First-principles data

With r²SCAN+SOC, we obtain for hole carriers in Ca<sub>2</sub>ZnWN<sub>4</sub> (Pmn2<sub>1</sub>) (remark: The holes are so heavy that they may hop rather than move in bands, which the calculation assumes) a thermopower at 600 K for a doping level of 1e+18 cm⁻³ of 838 μV K⁻¹, a thermopower at 600 K for a doping level of 1e+19 cm⁻³ of 640 μV K⁻¹, a thermopower at 600 K for a doping level of 1e+20 cm⁻³ of 442 μV K⁻¹ and a thermopower at 600 K for a doping level of 1e+21 cm⁻³ of 246 μV K⁻¹. With r2SCAN, we obtain for Pr<sub>4</sub>C<sub>2</sub>Cl<sub>5</sub> (Immm) an atomic volume of 24.4 Å^3/atom. With r²SCAN+SOC, we obtain for hole carriers in Rb<sub>2</sub>Pd(NO<sub>2</sub>)<sub>2</sub>Cl<sub>2</sub> (Cmce) a maximum power factor per unit relaxation time (PF/τ) at room temperature of 14 ×10¹⁰ W/(m K² s), a maximum power factor per unit relaxation time (PF/τ) at 600 K of 27 ×10¹⁰ W/(m K² s) and a maximum power factor per unit relaxation time (PF/τ) at 900 K of 34 ×10¹⁰ W/(m K² s). With r²SCAN+rVV10, we obtain for AgMn<sub>2</sub>InSe<sub>4</sub> (I-42m) (evaluated at temperature T = 300 K) a third-order force as a percentage of the second-order force for classical thermal displacements of 24, a four-phonon percentage of the total scattering rate of heat-carrying phonons of 30 and a wave-like tunneling share of κ<sub>L</sub> in percent of 8.